Computed values

| Crystal | Case | Theory | Remark | Result |
|---|---|---|---|---|
| α-quartz SiO2 | complex of As on the Si site and an O self-interstitial, charge -1, atom: O with 1 Si at 1.70 Å and 1 As at 1.79 Å, part of the defect | HSE06 ΔSCF on r²SCAN geometries | such values missed their lab check | O 1s core-level binding energy shift from the defect-free crystal -2.46 eV |
| [Sn(NH3)3(H2O)2]2+ (solvent: water) | roughly square pyramidal, singlet | ωB97M-V/SMD//B3LYP-D4 with no outer waters | - | IAO net charge q(Sn) 1.07 e; mean IAO charge per ammine ligand 0.26 e; average IAO charge per water ligand 0.08 e; q_IAO(most positive H) 0.420 e |